Simulation summary

crystal	case	method	remark	isotropic ⁹⁹Tc hyperfine coupling a [MHz]	technetium-99 anisotropic hyperfine coupling b (A∥ = a + 2b) [MHz]
monoclinic HfO₂	Tc dopant on a Hf site, charge 0, spin 3/2, about C1 symmetry, nucleus: Tc with 6 O at 1.93 to 2.16 Å, part of the defect and with the most spin	DFT-HSE06	transition-metal guests' couplings missed their lab check; the orbital term is left out, and may be large	-344	8.02